Calculations on a C<sub>Si</sub>-S<sub>Si</sub> pair in diamond cubic elemental silicon (defect charge +1, point group C3v) with HSE06 at r2SCAN's lattice yield a mean bond length d_C–Si from the defect C to its 3 nearest Si atoms (64-atom host supercell, 1×1×1 k-mesh) of 1.916 angstrom and a mean bond length d_S–Si from the defect S to its 3 nearest Si atoms (64-atom host supercell, 1×1×1 k-mesh) of 2.311 angstrom.